First-principles data

1. wurtzite aluminum nitride in P6_3mc, no. 186, point defect Hf_Al, charge 0, spin 1/2, about Cs symmetry, nucleus: Al with 4 N at 1.87 to 1.89 Å, 3.26 Å from the atom with the most spin: HSE (remark: the isotropic part lacks core polarization) ²⁷Al Fermi contact coupling A_iso 35.1 MHz, ²⁷Al dipolar hyperfine coupling b (A∥ = a_iso + 2b) 1.68 MHz
2. indium phosphide in F-43m, no. 216, P primary knock-on atom (PKA), PKA coordinated by 4 In, 144-atom supercell, 0 K, recoil about 3° off [110] and 33° from the direction to a bonded neighbor, impact parameter 0.2 Å with the P atom 4.2 Å ahead, single trajectory, PKA energy 17.2 eV: r2SCAN molecular dynamics time of maximum potential energy 189.2 fs, recoil atom displacement at peak potential energy 6.69 Å, d_min(In–In) reached in the cell 2.69 Å, closest approach between any indium atom and any phosphorus atom in the cell 1.81 Å, d_min(P–P) reached in the cell 1.89 Å
3. the N-terminated rock-salt TaN(111) / C11b MoSi2(110) junction, listed from the bottom up, matched at 7:3 surface cells, strained by up to 2.6%, each crystal's close-packed rows turned from the last one's by 19°: r²SCAN (remark: an idealized interface; a layer is distorted or partly rebuilt) interlayer spacing (between the lower TaN and the upper MoSi2) 2.92 Å, distance of closest approach between N atoms of TaN and Si atoms of the MoSi2 on top of it 3.18 Å, distance of closest approach between N atoms of TaN and Mo atoms of the MoSi2 on top of it 3.53 Å, distance of closest approach between Ta atoms of TaN and Si atoms of the MoSi2 on top of it 2.58 Å
4. germanium-I, point defect Au_Ge, at the measured lattice, charge 0, spin 1/2, about Cs symmetry, nucleus: Ge with 4 Ge at 2.44 to 2.45 Å, 4.0 Å from the atom with the most spin, mean of 2 alike: HSE (remark: sensitive to the k-mesh; the isotropic part lacks core polarization) a_iso(⁷³Ge) -4.61 MHz, uniaxial part (A∥ − A_iso)/2 of the Ge-73 hyperfine tensor -1.06 MHz
5. amorphous InGaZnO4 with 6.9 OH per nm², band of the Ga-O stretch of OH bonded to Ga and W (mixed with the antisymmetric W-F stretch of F bonded to W; Ga-F stretch of F bonded to Ga and W; one mode per cell) at the reacting site before the step O-H* + O-WF5* → (O)2WF4* + HF (earlier: WF6 binds at O-H and loses F as HF), 1.2 nm² cell: GGA-PBEsol (remark: not checked against measurements; one small patch, and a learned potential made the glass) integrated IR absorption intensity per cell, polarised along the surface normal 3.3 km/mol
6. amorphous SiOₓ with x = 1.5 (modelled as Si44O66), reaction Si-O + HCl → Si-Cl + H-O of one molecule with one Si-O bond, at one 1.63 Å bond picked as typical, with the attacked Si bonded to 4 O, and the leaving O to 2 Si at an angle of 156° to the bond: transition-state theory on r2SCAN+rVV10 (remark: not checked against measurements; the glass is a bond-switching model; no tunnelling or back reaction) common logarithm of the preexponential factor A in s⁻¹ (T = 25 °C, zero-point contribution included) 11.4, log10 of the reaction rate constant k in s⁻¹ at 400 °C, starting from the molecular precursor state beside the bond -0.2, log10 of the reaction rate per bond in s⁻¹ at 400 °C, in equilibrium with the gas at 1 bar -6.9, common logarithm of the preexponential factor A in s⁻¹ (T = 400 °C, zero-point contribution included) 11.8, log10 of the reaction rate constant k in s⁻¹ at 900 °C, starting from the molecular precursor state beside the bond 5.0, log10 of the reaction rate per bond in s⁻¹ at 900 °C, in equilibrium with the gas at 1 bar -1.7
7. a-InGaZnO (In:Ga:Zn = 1:3:2), O atom (bonded to 1 In, 1 Ga and 2 Zn; 3.08 Å from the defect) at an O vacancy (charge +2; the missing O was bonded to 2 In and 1 Ga; nearest metals In at 2.2 Å, Ga at 2.8 Å, In at 3.0 Å, Zn at 3.2 Å and Ga at 3.3 Å): LAK on r2SCAN geometries (remark: such values missed their lab check; a learned potential made the glass) ¹⁷O C_Q 3.37 MHz
8. a-InGaZnO (In:Ga:Zn = 1:1:2), Zn atom (neighbours O at 1.85, 1.87 and 1.96 Å; nearest metal Zn at 2.94 Å; 2.37 Å from the defect) at an O vacancy (charge +2; the missing O was bonded to 4 Zn; nearest metals Zn at 1.9 Å, Zn at 2.2 Å, Zn at 2.4 Å, Zn at 2.7 Å and Zn at 2.9 Å): r²SCAN (remark: such values missed their lab check; a learned potential made the glass) C_Q (e²qQ/h) of ⁶⁷Zn 51.6 MHz, electric field gradient asymmetry parameter 0.46
9. wurtzite zinc oxide in P6_3mc, no. 186, V_O-In_Zn, most stable configuration of each charge state: HSE (remark: the pair may not be bound; not checked against measurements) defect relaxation volume in charge state +3 at EF = E_VBM 26.1 Å3, ΔV_rel (q = +3, EF = EC) 33.9 Å3, linear strain dependence of the formation energy under in-plane biaxial tension on (001), defect charge +3, Fermi level pinned at the valence band edge -353 meV/%, strain derivative of the defect formation energy under uniaxial tension along [100], charge state +3, Fermi level at the VBM -99 meV/%
10. wurtzite GaN in P63mc, Cd on Ga's site next to a vacancy of Ga, net spin 1 μB at charge +1 and 0 μB at charge 0: HISS (remark: the same atoms are lower as another defect; this method missed its lab check) E(+1/0) - E_VBM 1.51 eV, E_CBM - E(+1/0) 2.55 eV
11. reaction Ru(C6H6)(chd)* → Ru(chd)* + C6H6* on Ru(10-11), chd: 1,3-cyclohexadiene: RPBE//rev-vdW-DF2 (remark: this method puts whole depositions too far uphill; an adsorbate's ring lies on the surface, and has nearly left its metal) reaction energy with each species adsorbed separately -2.12 eV
12. otherwise clean c(4×4)α-reconstructed GaAs(001), reaction AsH2C(CH3)3(g) + Cl* → AsHC(CH3)3* + HCl(g) (exchange with a surface group; the molecule's H atom bonds to the surface group's Cl atom, and the rest of the molecule stays on the surface) at a surface Ga atom, neighbouring As with an attached H, centre dimer of its block, surface cell of 1.28 nm²: RPBE//r2SCAN+rVV10 (remark: not checked against measurements) adsorption energy prior to reaction, negative for binding -0.11 eV, E_rxn (separated products vs. separated reactants) 0.67 eV
13. wurtzite AlN co-doped with Ga (8.33% of cation sites) and Gd (8.33% of cation sites), fully relaxed, one Al40Ga4Gd4N48 SQS, uniform switching through the layered hexagonal (P6_3/mmc) structure: r2SCAN+rVV10 (remark: not checked against measurements) polarization reversal barrier 264.4 meV per formula unit, energy of the polarization-reversed state with respect to the starting state, for a fixed dopant arrangement 3.2 meV per formula unit
14. in-plane diffusion of Ti in the Σ = 7 (321)[-111] symmetric tilt grain boundary of Ir (fcc): RPBE (remark: the same calculation in r2SCAN missed its lab check) E_segr vs the solute in its ground-state site in bulk Ir (<0 = bound) -0.04 eV
15. polar orthorhombic (Pca21) HfO2 with Lu on 6.25% of the cation sites and compensating vacancies on 1.56% of the O sites, (001) film at -2% biaxial strain, one quasi-random Hf30Lu2O63 cell, single domain, axis 1 the long one and 3 along the polarization as counted from fluorite: LDA (remark: not checked against measurements) stiffness tensor element c44 92 GPa, stiffness tensor element c55 100 GPa, stiffness tensor element c66 143 GPa
16. alpha-quartz silica in P3_221, no. 154, Ge_Si-Ga_Si, charge 0, spin 1/2, about C1 symmetry, nucleus: O with 1 Si at 1.60 Å and 1 Ga at 1.78 Å, 2.75 Å from the atom with the most spin: HSE (remark: HSE06, which gave the structure, may spread the hole too far) ¹⁷O HFC principal value Aii (lowest in magnitude) -0.75 MHz, ¹⁷O principal hyperfine coupling constant (middle by magnitude) -0.93 MHz, ¹⁷O HFC principal value Aii (greatest in magnitude) -29.3 MHz, core correction A1c to the ¹⁷O Fermi-contact hyperfine coupling 7.60 MHz